Simulation summary

formula & space group & case & theory & conduction-band effective mass [mₑ] \\
\hline
SnPt2S3Se3 & P3m1 & -1.6% biaxial strain in the (0001) plane & r2SCAN+D3(BJ)-ATM & 0.50 \\